DD-PBE0 on HSE06 geometries gives Cl(O) in monoclinic zirconium oxide (charge 0, spin 1/2, on the O site with 3 Zr at a mean 2.09 Å, about C1 symmetry, nucleus: Zr with 7 O at 2.03 to 2.32 Å, 4.02 Å from the atom with the most spin) (remark: hardly checked against measurements for such a metal; the orbital term is left out, and may be large; the isotropic part lacks core polarization) a b(⁹¹Zr) (axial hf coupling, A∥ = a + 2b) of 0.84 MHz.
hybrid DFT (HSE06) gives the C(O)–V(O) pair in HZO (Pc) (polar orthorhombic phase, Hf and Zr in alternate (001) planes, charge +3, spin 1/2, on the O site with 1 Hf and 2 Zr at a mean 2.11 Å and the O site with 2 Hf and 1 Zr at a mean 2.11 Å, about C1 symmetry, nucleus: Zr with 7 O at 2.09 to 2.29 Å, 3.18 Å from the atom with the most spin) (remark: the isotropic part lacks core polarization) a b(⁹¹Zr) (axial hf coupling, A∥ = a + 2b) of -2.88 MHz.